crystal, case, method, remark, (+2/+1) charge transition level above the VBM of 4H-SiC [eV]
interstitial O near the SiO2 interfaces with the +c and −c polar faces of 4H-SiC (interface model 3), "0.7 Å into the amorphous SiO2 from interface 1, the Si face, (0001), of 4H-SiC against SiO2, bonded to 1 C + 1 Si at charge +2, bonded to 2 Si at charge -2", TASK, one site in one model; a metastable level in HSE06; the same calculation in HSE06 missed its lab check, 0.21
C dangling bond (backed by three Si) with added OH near the interface of Al2O3 on 4H-SiC(0001), "in the 4H-SiC, 1.1 Å away from interface 2 with Al2O3, C face (000-1)", TASK, one site in one model; one charge is only metastable; a lower structure may be missing; the passivant also bonds to other atoms; the passivant doesn't stay bonded at the defect; the defect moves or rebonds away from this site; its depth differs with its charge; the same calculation in HSE06 missed its lab check, -0.40